DFT results

Calculations on an O atom (bonded to 2 In, 1 Ga and 1 Zn; 3.64 Å from the defect) at interstitial H (charge +1; as a hydroxyl; nearest metals Ga at 2.4 Å, Ga at 2.5 Å, Ga at 2.8 Å, Ga at 2.8 Å and In at 3.2 Å) in amorphous phase of In-Ga-Zn-O with 2:3:1 cation stoichiometry with HSE06 on r2SCAN geometries (remark: such values missed their lab check; a learned potential made the glass) yield a quadrupole coupling C_Q of ¹⁷O of 3.43 MHz.
With LAK on r2SCAN geometries, we obtain for an O atom (bonded to 1 In, 1 Ga and 2 Zn; to 1 Ga and 2 Zn without the defect; 3.06 Å from the defect) at interstitial H (charge +1; as a hydroxyl; nearest metals Zn at 2.3 Å, Zn at 2.5 Å, In at 2.7 Å, Ga at 2.9 Å and Ga at 3.0 Å) in amorphous phase of In-Ga-Zn-O with 2:2:1 cation stoichiometry (remark: such values missed their lab check; a learned potential made the glass; includes a lasting rearrangement of the glass; the sign means little, as η is near 1) a quadrupole coupling C_Q of ¹⁷O of 2.19 MHz.
With HSE06 on r2SCAN geometries, we obtain for an O atom (bonded to 2 In, 1 Ga and 1 Zn at 1.82 to 2.36 Å) in amorphous phase of In-Ga-Zn-O with 2:1:2 cation stoichiometry (quenched, defect-free, sample ID 2) (remark: such values missed their lab check; a learned potential made the glass) a quadrupole coupling C_Q of ¹⁷O of 2.68 MHz.
Calculations on an O atom (neighbours Ga at 1.90 Å (which has 4 O), Zn at 1.92 Å (4 O), Zn at 1.96 Å (4 O), In at 2.62 Å (5 O); 2.5 Å from the defect) at interstitial H (charge -1; as H on metal; nearest metals Zn at 1.7 Å, Ga at 1.7 Å, Zn at 2.7 Å, Ga at 3.2 Å and Ga at 3.2 Å) in InGaZnO4 in the amorphous phase with LAK on r2SCAN geometries (remark: such values missed their lab check; a learned potential made the glass; usually not the lowest form at this charge; the sign means little, as η is near 1) yield a quadrupole coupling C_Q of ¹⁷O of 2.54 MHz and a field-gradient asymmetry η of 0.96.
Calculations on an O atom (bonded to 4 In at 2.15 to 2.24 Å) (the lower in coupling of 2 such) in In2O3 in the amorphous phase (quenched, defect-free, sample ID 3) with r2SCAN with semicore states (remark: such values missed their lab check; a learned potential made the glass) yield a quadrupole coupling C_Q of ¹⁷O of -2.98 MHz.
Calculations on an O atom (bonded to 2 In and 2 Zn at 1.93 to 2.26 Å) in amorphous phase of In-Ga-Zn-O with 5:1:3 cation stoichiometry (quenched, defect-free, sample ID 4) with LAK on r2SCAN geometries (remark: such values missed their lab check; a learned potential made the glass) yield a quadrupole coupling C_Q of ¹⁷O of -1.79 MHz.
Calculations on an O atom (bonded to 2 In and 1 Ga; 2.76 Å from the defect) at interstitial H (charge -1; as H on metal; nearest metals Zn at 1.7 Å, In at 2.0 Å, Ga at 2.7 Å, In at 3.2 Å and In at 3.3 Å) in amorphous In-Ga-Zn oxide (In:Ga:Zn = 2:1:1) with LAK on r2SCAN geometries (remark: such values missed their lab check; a learned potential made the glass; usually not the lowest form at this charge) yield a quadrupole coupling C_Q of ¹⁷O of 4.51 MHz.
With LAK on r2SCAN geometries, we obtain for an O atom (bonded to 3 In and 1 Zn; 3.73 Å from the defect) at interstitial H (charge -1; as a hydroxyl; nearest metals Zn at 2.4 Å, Zn at 2.5 Å, Zn at 2.5 Å, Zn at 2.5 Å and Zn at 2.6 Å) in amorphous In-Zn-O with In:Zn = 1:5 (remark: such values missed their lab check; a learned potential made the glass; it may ionize in a larger cell; metals trap two of the electrons, and in HSE06 such forms are almost never as stable as charge +1) a quadrupole coupling C_Q of ¹⁷O of 3.22 MHz.
Calculations on an O atom (bonded to 2 In and 1 Ga; 3.58 Å from the defect) at interstitial H (charge -1; as a hydroxyl; nearest metals In at 2.4 Å, In at 2.7 Å, In at 2.7 Å, In at 2.8 Å and In at 3.0 Å) in amorphous In-Ga oxide (In:Ga = 1:2) with LAK on r2SCAN geometries (remark: such values missed their lab check; a learned potential made the glass; it may ionize in a larger cell; metals trap two of the electrons, and in HSE06 such forms are almost never as stable as charge +1; includes a lasting rearrangement of the glass) yield a quadrupole coupling C_Q of ¹⁷O of 3.71 MHz.
With LAK on r2SCAN geometries, we obtain for an O atom (bonded to 2 Ga and 2 Zn; 3.07 Å from the defect) at interstitial H (charge -1; as H on metal; nearest metals Zn at 1.7 Å, Zn at 1.7 Å, In at 3.0 Å, In at 3.2 Å and Ga at 3.3 Å) in amorphous phase of In-Ga-Zn-O with 3:1:2 cation stoichiometry (remark: such values missed their lab check; a learned potential made the glass; the structure isn't a minimum in HSE06; usually not the lowest form at this charge; includes a lasting rearrangement of the glass; the sign means little, as η is near 1) a quadrupole coupling C_Q of ¹⁷O of -2.08 MHz.
Calculations on an O atom (bonded to 2 Ga and 1 Zn at 1.88 to 1.92 Å) in amorphous phase of In-Ga-Zn-O with 4:1:1 cation stoichiometry (quenched, defect-free, sample ID 3) with r2SCAN (remark: such values missed their lab check; a learned potential made the glass) yield a quadrupole coupling C_Q of ¹⁷O of 3.48 MHz and a field-gradient asymmetry η of 0.50.
With LAK on r2SCAN geometries, we obtain for an O atom (bonded to 2 In, 1 Ga and 1 Zn; 2.82 Å from the defect) at an O vacancy holding two H (charge 0; as two H on metals; the missing O was bonded to 1 In and 3 Zn; nearest metals Zn at 1.9 Å, Zn at 1.9 Å, In at 2.1 Å, Zn at 2.2 Å and In at 3.6 Å) in amorphous In-Ga-Zn oxide (In:Ga:Zn = 5:1:6) (remark: such values missed their lab check; a learned potential made the glass; the sign means little, as η is near 1) a quadrupole coupling C_Q of ¹⁷O of -1.81 MHz.
Calculations on an O atom (bonded to 3 Ga; 3.62 Å from the defect) at an O vacancy holding one H (charge +1; as H on metal; the missing O was bonded to 3 Ga; nearest metals Ga at 1.8 Å, Ga at 2.0 Å, Ga at 2.0 Å, Zn at 3.2 Å and Ga at 3.4 Å) in amorphous Ga-Zn-O with Ga:Zn = 5:1 with LAK on r2SCAN geometries (remark: such values missed their lab check; a learned potential made the glass; includes a lasting rearrangement of the glass) yield a quadrupole coupling C_Q of ¹⁷O of 3.81 MHz.
Calculations on an O atom (bonded to 1 In and 2 Ga; 2.89 Å from the defect) at an O vacancy holding one H (charge -1; as H on metal; the missing O was bonded to 3 Ga; nearest metals Ga at 1.8 Å, Ga at 1.9 Å, Ga at 2.2 Å, Ga at 3.3 Å and Ga at 3.9 Å) in amorphous In-Ga oxide (In:Ga = 1:5) with LAK on r2SCAN geometries (remark: such values missed their lab check; a learned potential made the glass; metals trap two of the electrons, and in HSE06 such forms are almost never as stable as charge +1) yield a quadrupole coupling C_Q of ¹⁷O of 4.67 MHz.
With r2SCAN, we obtain for an O atom (bonded to 1 In and 2 Ga at 1.86 to 2.17 Å) in amorphous In-Ga-O with In:Ga = 1:1 (quenched, defect-free, sample ID 4) (remark: such values missed their lab check; a learned potential made the glass) a quadrupole coupling C_Q of ¹⁷O of 4.04 MHz and a field-gradient asymmetry η of 0.31.
With HSE06 on r2SCAN geometries, we obtain for an O atom (bonded to 2 Ga and 1 Zn at 1.85 to 1.94 Å) in amorphous Ga-Zn-O with Ga:Zn = 1:1 (quenched, defect-free, sample ID 1) (remark: such values missed their lab check; a learned potential made the glass) a quadrupole coupling C_Q of ¹⁷O of 4.75 MHz.
With LAK on r2SCAN geometries, we obtain for an O atom (bonded to 2 In and 1 Ga; 2.71 Å from the defect) at an O vacancy (charge 0; the missing O was bonded to 2 In and 2 Zn; nearest metals Zn at 1.6 Å, In at 1.7 Å, In at 2.4 Å, Zn at 2.4 Å and Zn at 3.7 Å) in amorphous In-Ga-Zn oxide (In:Ga:Zn = 2:1:3) (remark: such values missed their lab check; a learned potential made the glass) a quadrupole coupling C_Q of ¹⁷O of 3.42 MHz.
With r2SCAN, we obtain for an O atom (bonded to 1 In, 1 Ga and 2 Zn at 2.01 to 2.19 Å) in amorphous phase of In-Ga-Zn-O with 1:3:6 cation stoichiometry (quenched, defect-free, sample ID 2) (remark: such values missed their lab check; a learned potential made the glass; the sign means little, as η is near 1) a quadrupole coupling C_Q of ¹⁷O of 2.68 MHz and a field-gradient asymmetry η of 0.92.
Calculations on an O atom (bonded to 3 In and 1 Zn at 2.05 to 2.20 Å) in amorphous In-Zn-O with In:Zn = 1:2 (quenched, defect-free, sample ID 2) with HSE06 on r2SCAN geometries (remark: such values missed their lab check; a learned potential made the glass) yield a quadrupole coupling C_Q of ¹⁷O of 2.40 MHz.
Calculations on an O atom (bonded to 3 Ga and 1 Zn at 1.90 to 2.04 Å) in amorphous phase of In-Ga-Zn-O with 1:3:2 cation stoichiometry (quenched, defect-free, sample ID 1) with r2SCAN with semicore states (remark: such values missed their lab check; a learned potential made the glass) yield a quadrupole coupling C_Q of ¹⁷O of -1.08 MHz.
Calculations on an O atom (bonded to 3 Ga at 1.86 to 1.94 Å) in amorphous In-Ga-Zn oxide (In:Ga:Zn = 1:2:1) (defect-free, quenched sample 1) with r2SCAN (remark: such values missed their lab check; a learned potential made the glass) yield a quadrupole coupling C_Q of ¹⁷O of 4.89 MHz and a field-gradient asymmetry η of 0.13.
Calculations on an O atom (bonded to 2 In and 2 Zn; to 2 In and 1 Zn without the defect; 3.25 Å from the defect) at an O vacancy holding one H (charge -1; as H on metal; the missing O was bonded to 2 In and 1 Zn; nearest metals In at 1.6 Å, In at 2.1 Å, In at 2.2 Å, Zn at 2.6 Å and Zn at 3.1 Å) in amorphous phase of In-Ga-Zn-O with 3:1:1 cation stoichiometry with LAK on r2SCAN geometries (remark: such values missed their lab check; a learned potential made the glass; it may ionize in a larger cell; metals trap two of the electrons, and in HSE06 such forms are almost never as stable as charge +1) yield a quadrupole coupling C_Q of ¹⁷O of 2.09 MHz.
With r2SCAN, we obtain for an O atom (bonded to 2 Ga and 1 Zn; 2.74 Å from the defect) at an O vacancy (charge 0; the missing O was bonded to 1 Ga and 2 Zn; nearest metals Ga at 1.6 Å, Zn at 1.6 Å, Zn at 1.7 Å, Zn at 3.2 Å and Ga at 3.3 Å) in amorphous Ga-Zn-O with Ga:Zn = 1:5 (remark: such values missed their lab check; a learned potential made the glass) a quadrupole coupling C_Q of ¹⁷O of 5.58 MHz and a field-gradient asymmetry η of 0.70.
Calculations on an O atom (bonded to 3 Ga; 2.19 Å from the defect) at interstitial H (charge -1; as H on metal; nearest metals Ga at 1.6 Å, Ga at 1.7 Å, Ga at 2.5 Å, Ga at 2.6 Å and Ga at 3.2 Å) in Ga2O3 in the amorphous phase with HSE06 on r2SCAN geometries (remark: such values missed their lab check; a learned potential made the glass; usually not the lowest form at this charge) yield a quadrupole coupling C_Q of ¹⁷O of 4.68 MHz.
With LAK on r2SCAN geometries, we obtain for an O atom (bonded to 2 In and 1 Zn; 2.95 Å from the defect) at an O vacancy holding one H (charge +1; as H on metal; the missing O was bonded to 1 In, 1 Ga and 2 Zn; nearest metals Ga at 1.7 Å, Zn at 2.1 Å, In at 2.5 Å, Zn at 2.8 Å and Zn at 3.5 Å) in amorphous In-Ga-Zn oxide (In:Ga:Zn = 4:2:3) (remark: such values missed their lab check; a learned potential made the glass) a quadrupole coupling C_Q of ¹⁷O of 4.25 MHz.
With r2SCAN with semicore states, we obtain for an O atom (bonded to 2 In, 1 Ga and 1 Zn at 1.88 to 2.22 Å) in amorphous phase of In-Ga-Zn-O with 10:1:1 cation stoichiometry (quenched, defect-free, sample ID 4) (remark: such values missed their lab check; a learned potential made the glass) a quadrupole coupling C_Q of ¹⁷O of -2.65 MHz.
With HSE06 on r2SCAN geometries, we obtain for an O atom (bonded to 1 In and 2 Ga at 1.83 to 2.21 Å) in amorphous phase of In-Ga-Zn-O with 1:1:2 cation stoichiometry (quenched, defect-free, sample ID 1) (remark: such values missed their lab check; a learned potential made the glass) a quadrupole coupling C_Q of ¹⁷O of 6.00 MHz.